Simulation summary

According to r2SCAN+D3(BJ), CsRbAg$_{2}$Se$_{2}$ (#99) (on the lattice of CsRbNa2Se2) (remark: without LO-TO splitting) has an ω$_{max}$(Γ) of 119 cm-1.

According to PBEsol, fluorite-type CoSi2 (Fm-3m) (-1% biaxial strain in the (111) plane) has an e-ph resistivity at 300 K (I ∥ ab) of 8.828 uOhm cm, a phonon-induced electrical resistivity in the c direction at 300 K of 8.962 uOhm cm, an electron-phonon coupling strength λ of 0.377 and a 300 K electron mean free path of 11.03 nm. In the lab, unstrained CoSi2 (Fm-3m) shows a resistivity of 15 μΩ cm (single crystal, 298 K, high residual resistivity from defects) and a resistivity of 24 μΩ cm.